Computed values

Within PET-OMAD-S (machine-learned potential), CdZnSeTe [P3m1] (+2.4% uniaxial strain along [11-20]) (remark: without LO-TO splitting) is found to have a highest-frequency Γ mode without LO–TO splitting of 182 cm-1.